According to r²SCAN+rVV10, the Si<sub>B</sub> defect in rhombohedral BBe<sub>2</sub>F<sub>2</sub>H<sub>4</sub>NO<sub>3</sub> (R3) (1 out of 4) has a net spin magnetic moment per cell of 1 μB and a highest spin moment of any atom of 0.132 μB. According to r²SCAN, the F<sub>O</sub> defect in tetragonal Cl<sub>2</sub>Fr<sub>4</sub>O (I4/mmm) (1 out of 5) (remark: doubtful: the moment doesn't fit the electron count, so bands are partly filled on this k-mesh) has a net spin magnetic moment per cell of 0.748 μB and a highest spin moment of any atom of 0.007 μB. According to r²SCAN+D3(BJ), the P<sub>O</sub> defect (next to 2 Mg) in tetragonal Ac<sub>2</sub>MgO<sub>4</sub> (I4/mmm) (1 out of 20) has a net spin magnetic moment per cell of 1 μB and a highest spin moment of any atom of 0.397 μB. According to HSE06+D3(BJ), the Be<sub>Ga</sub> defect in 2H β-gallium selenide (6.25% Be doping) (remark: doubtful) has a net spin magnetic moment per cell of 0.500 μB and a highest spin moment of any atom of 0.084 μB. According to GGA-PBEsol, the Cu<sub>i</sub><sup>0</sup> defect in hexagonal AlHNaP (P6<sub>3</sub>mc) (periodic cell with 72 atoms) (remark: doubtful) has a net spin magnetic moment per cell of 0.155 μB and a highest spin moment of any atom of 0.001 μB. According to r²SCAN, P substituting for O (next to 4 La) in La2SnO5 (Pbam) (1 in 20) has a net spin magnetic moment per cell of 1 μB and a highest spin moment of any atom of 0.520 μB. At the optB88-vdW level, N substituting for O (site 2 of 3) in HfTi3O8 (Immm) (1 in 32) shows a net spin magnetic moment per cell of 1 μB and a highest spin moment of any atom of 0.670 μB. At the r²SCAN level, a neutral H vacancy (site 1 of 4) in KH8N3 (C2221) (48-atom cell) shows a net spin magnetic moment per cell of 1 μB. According to GGA-PBEsol, Cr substituting for Sc in YScO3 (Pnma) (1 in 8) has a net spin magnetic moment per cell of 3 μB and a highest spin moment of any atom of 2.465 μB. According to GGA-PBEsol, a neutral Sb interstitial in LaMnSbO6 (P312) (27-atom cell) has a net spin magnetic moment per cell of 13.93 μB and a highest spin moment of any atom of 3.758 μB. According to LDA, the Zn<sub>Se</sub> defect (site 2 of 2) in 3R-indium monoselenide (1 out of 14) has a net spin magnetic moment per cell of 0.000 μB and a highest spin moment of any atom of 0.000 μB. According to MS1, the V<sub>H</sub><sup>0</sup> defect (site 2 of 2) in monoclinic AlCsF<sub>4</sub>H<sub>4</sub>O<sub>2</sub> (C2/c) (periodic cell with 24 atoms) has a net spin magnetic moment per cell of 1 μB. At the optB88-vdW level, the S<sub>Cl</sub><sup>0</sup> defect in monoclinic Cl<sub>2</sub>Mn<sub>2</sub>S (C2/m) (periodic cell with 30 atoms) shows a net spin magnetic moment per cell of 1 μB and a highest spin moment of any atom of 4.455 μB. According to GGA-PBEsol, a neutral Al-on-As antisite in Al3AsSb2 (P63mc) (48-atom cell) (remark: doubtful: the moment doesn't fit the electron count, so bands are partly filled on this k-mesh) has a net spin magnetic moment per cell of 1.556 μB and a highest spin moment of any atom of 0.245 μB. At the r²SCAN+D4 level, the V<sub>Cd</sub><sup>0</sup> defect (site 4 of 4) in orthorhombic Cd<sub>4</sub>Se<sub>2</sub>Te<sub>3</sub>Zn (Imm2) (periodic cell with 30 atoms) (remark: doubtful: the moment doesn't fit the electron count, so bands are partly filled on this k-mesh) shows a net spin magnetic moment per cell of 1.238 μB and a highest spin moment of any atom of 0.227 μB. At the r²SCAN level, the Ca<sub>W</sub> defect in monoclinic barium tungstate (C2/c) (1 out of 4) shows a net spin magnetic moment per cell of 4 μB and a highest spin moment of any atom of 0.890 μB. According to GGA-PBEsol, Cu substituting for Zn in BeZnS2 (Pna21) (1 in 8) (remark: doubtful: the moment doesn't fit the electron count, so bands are partly filled on this k-mesh) has a net spin magnetic moment per cell of 0.778 μB and a highest spin moment of any atom of 0.250 μB. At the r²SCAN+rVV10 level, Ta substituting for Sr in Sr2AlNbO6 (Fm-3m) (1 in 8) shows a net spin magnetic moment per cell of 1 μB and a highest spin moment of any atom of 0.412 μB. According to PBEsol+SOC, the Cu<sub>i</sub><sup>0</sup> defect in monoclinic BaCrO<sub>6</sub>Se (C2) (periodic cell with 27 atoms) has a net spin magnetic moment per cell of 7.001 μB, a highest spin moment of any atom of 2.631 μB and a largest orbital moment magnitude on any atom of 0.041 μB. At the rVV10 level, the Te<sub>Cl</sub> defect (site 2 of 3) in α-technetium trichloride (1 out of 18) (remark: doubtful: it relaxed to a cell whose proportions differ from the given one's by over 8%) shows a net spin magnetic moment per cell of 1 μB and a highest spin moment of any atom of 0.502 μB. At the r²SCAN+D3(BJ)-ATM level, the Nb<sub>Bi</sub> defect in monoclinic Ba<sub>2</sub>BiO<sub>6</sub>Ta (1 out of 4) shows a net spin magnetic moment per cell of 2 μB and a highest spin moment of any atom of 1.006 μB. At the r²SCAN level, the V<sub>As</sub><sup>0</sup> defect in rhombohedral AgAsNi<sub>2</sub>O<sub>6</sub> (R3) (periodic cell with 40 atoms) shows a net spin magnetic moment per cell of 9 μB and a highest spin moment of any atom of 1.612 μB. At the HISS level, the V<sub>N</sub><sup>0</sup> defect in hexagonal CMoNTi (P6<sub>3</sub>mc) (periodic cell with 32 atoms) shows a net spin magnetic moment per cell of 9.071 μB and a highest spin moment of any atom of 0.756 μB. At the r²SCAN+D3(BJ) level, the As<sub>S</sub> defect (site 4 of 6) in trigonal S<sub>6</sub>Se<sub>2</sub>Sn<sub>3</sub>Zr (P3m1) (1 out of 18) shows a net spin magnetic moment per cell of 1 μB and a highest spin moment of any atom of 0.391 μB. According to PBEsol+SOC, the Ca<sub>i</sub><sup>0</sup> defect in trigonal CaCl<sub>6</sub>RbV (P312) (periodic cell with 27 atoms) has a net spin magnetic moment per cell of 7.999 μB, a highest spin moment of any atom of 2.353 μB and a largest orbital moment magnitude on any atom of 0.078 μB. According to MS1, a neutral Rb vacancy in Rb2SrCdAs2 (P-4m2) (24-atom cell) has a net spin magnetic moment per cell of 0.999 μB and a highest spin moment of any atom of 0.147 μB. At the HSE level, the Si<sub>N</sub> defect (site 3 of 7) in rhombohedral Ga<sub>2</sub>In<sub>2</sub>N<sub>7</sub>Sc<sub>3</sub> (R3m) (14.3% Si doping) (remark: doubtful) shows a net spin magnetic moment per cell of 0.000 μB and a highest spin moment of any atom of 0.000 μB. According to vdW-DF, the H<sub>i</sub><sup>0</sup> defect in alpha-GeO<sub>8</sub>P<sub>2</sub>Sr (periodic cell with 48 atoms) has a net spin magnetic moment per cell of 1 μB and a highest spin moment of any atom of 0.401 μB. According to GGA-PBEsol, the Gd<sub>Ti</sub> defect in geikielite (magnesium titanate) (R-3) (1 out of 8) has a net spin magnetic moment per cell of 6 μB and a highest spin moment of any atom of 6.532 μB. According to Hartree-Fock, the V<sub>H</sub><sup>0</sup> defect (site 2 of 2) in monoclinic CaH<sub>2</sub>O<sub>2</sub> (P2<sub>1</sub>/c) (periodic cell with 40 atoms) has a net spin magnetic moment per cell of 1 μB and a highest spin moment of any atom of 0.851 μB. At the r²SCAN+rVV10 level, a vanadium atom occupying a copper lattice site in wurtzite-stannite Cu<sub>2</sub>HgS<sub>4</sub>Si (1 out of 8) shows a net spin magnetic moment per cell of 2.074 μB and a highest spin moment of any atom of 2.291 μB. At the LDA level, the V<sub>Si</sub><sup>0</sup> defect in α-cristobalite silica (periodic cell with 24 atoms) shows a net spin magnetic moment per cell of 4 μB and a highest spin moment of any atom of 0.730 μB.